At the LAK level, Pb₃ZrTi₂O₉ (Cmmm, no. 65) (external pressure of 6 GPa) (remark: doubtful) shows a hole conductivity effective mass (directional harmonic mean) of 0.524 m_0.
According to r²SCAN, Ca₂LaRuO₆ (P1̄, no. 2) has a hole conductivity effective mass (directional harmonic mean) of 3.137 m_0 and a highest spin moment of any atom of 2.119 μ_B.
According to PBEsol+D3(BJ), TeAsI (P21/m) (+2.4% biaxial strain in the (100) plane) has a hole conductivity effective mass (directional harmonic mean) of 0.739 m_0.
At the TM level, 6H-silicon carbide (P6₃mc, no. 186) (shear strain of +3.6% between the [112̄0] and [11̄00] directions) shows a hole conductivity effective mass (directional harmonic mean) of 0.666 m_0, an elastic strain energy of 7.915 meV atom⁻¹ and a stress in shear of 6.873 GPa. As measured, unstrained SiC (6H, P63mc) has a hole mass of 1 m_e (single overall value).
At the SG4 level, Al₇P₄Sb₃ (R3, no. 146) (biaxially strained by -3% in the (112̄0) plane) shows a hole conductivity effective mass (directional harmonic mean) of 0.345 m_0.
According to PBEsol, CaSrO₄ (C2/m, no. 12) (external pressure of 12 GPa) (remark: doubtful: two programs disagree under PBEsol) has a hole conductivity effective mass (directional harmonic mean) of 1.996 m_0.
At the TASK level, BaMgLa₂O₅ (Immm, no. 71) (remark: doubtful) shows a hole conductivity effective mass (directional harmonic mean) of 2.045 m_0.
At the mBJ level, NaLiTiTeO₆ (R3, no. 146) (remark: doubtful) shows a hole conductivity effective mass (directional harmonic mean) of 5.559 m_0.
At the v2-sregTM level, K2BaCd2S4 (C2/m) (remark: doubtful) shows a hole conductivity effective mass (directional harmonic mean) of 1.150 m_0.
At the r²SCAN level, Al₅P₂AsSb₂ (Imm2, no. 44) (external pressure of 6 GPa) shows a hole conductivity effective mass (directional harmonic mean) of 0.279 m_0.
According to HSE06, RbHg₂GaTe₄ (I222, no. 23) (using the RbHg₂InTe₄ cell parameters) (remark: doubtful) has a hole conductivity effective mass (directional harmonic mean) of 1.360 m_0.
At the r²SCAN-L level, Hf₃Pt₂NiGe₃ (P3m1, no. 156) shows a hole conductivity effective mass (directional harmonic mean) of 0.414 m_0.
According to r²SCAN, Na2LiWO3F3 (R3) (remark: doubtful) has a hole conductivity effective mass (directional harmonic mean) of 5.387 m_0.
At the PBEsol level, zinc antimonate (C2/m, no. 12) (remark: doubtful) shows a hole conductivity effective mass (directional harmonic mean) of 1.446 m_0.
At the mBJ level, HgZnSi2O6 (P3m1) shows a hole conductivity effective mass (directional harmonic mean) of 1.462 m_0 and a median optical excitation energy of 9.905 eV.
According to rVV10, C₆Cl₂N₂S₄ (P2₁/c, no. 14) (+2.4% (001) biaxial strain, out-of-plane dimension fixed) (remark: doubtful) has a hole conductivity effective mass (directional harmonic mean) of 3.805 m_0.
At the rev-vdW-DF2 level, Ge2SSe (Pmn21) (+1.6% biaxial strain in the (010) plane) shows a hole conductivity effective mass (directional harmonic mean) of 0.397 m_0, an elastic strain energy of 3.017 meV atom⁻¹ and a half-trace of the in-plane stress tensor (compression negative) of 1.417 GPa.
According to WC, CaCd₃Se₂Te₂ (P3m1, no. 156) has a hole conductivity effective mass (directional harmonic mean) of 0.393 m_0.
At the SCAN level, lead metagermanate (Pmmn, no. 59) (remark: doubtful) shows a hole conductivity effective mass (directional harmonic mean) of 1.127 m_0.
According to r²SCAN, LaInS2 (R-3m) has a hole conductivity effective mass (directional harmonic mean) of 0.392 m_0.
At the PBEsol level, Mg₃Cd₂Zn₃Se₈ (Cm, no. 8) (external pressure of 12 GPa) shows a hole conductivity effective mass (directional harmonic mean) of 0.415 m_0.
According to r²SCAN, Sc₂Ga₂SnO₈ (C2/m, no. 12) (remark: doubtful) has a hole conductivity effective mass (directional harmonic mean) of 3.423 m_0.
According to PBEsol, Al₅PSb₄ (R3m, no. 160) (biaxially strained by +1% in the (0001) plane) (remark: doubtful: the gap is so narrow that the bands may be inverted) has a hole conductivity effective mass (directional harmonic mean) of 0.184 m_0.
At the r²SCAN level, Pb3STeSe (C2/m) (+2.4% biaxial strain in the (100) plane, other dimensions held) (remark: doubtful) shows a hole conductivity effective mass (directional harmonic mean) of 0.173 m_0.
According to LDA, Sn2SSe (Pmc21) has a hole conductivity effective mass (directional harmonic mean) of 0.858 m_0.
According to SCAN+rVV10, YNaPb₂S₄ (P2/m, no. 10) has a hole conductivity effective mass (directional harmonic mean) of 0.391 m_0.
According to r²SCAN, Cd2MoWO8 (I-4) (remark: doubtful) has a hole conductivity effective mass (directional harmonic mean) of 2.631 m_0.
At the LDA level, ZrSi₂GeO₈ (Cm, no. 8) shows a hole conductivity effective mass (directional harmonic mean) of 2.555 m_0.
According to AM05, potassium niobate (Amm2, no. 38) (external pressure of 2.5 GPa) (remark: doubtful) has a hole conductivity effective mass (directional harmonic mean) of 1.591 m_0.
At the HISS level, C4H6 (C2/m) (-0.75% biaxial strain in the (001) plane) (remark: doubtful) shows a hole conductivity effective mass (directional harmonic mean) of 1.232 m_0.
According to LDA, GeSnO₄ (C2, no. 5) (remark: doubtful) has a hole conductivity effective mass (directional harmonic mean) of 4.565 m_0.
According to PBEsol, TlGaF₆ (R3̄, no. 148) (biaxially strained by -1.5% in the (0001) plane) (remark: doubtful) has a hole conductivity effective mass (directional harmonic mean) of 2.790 m_0.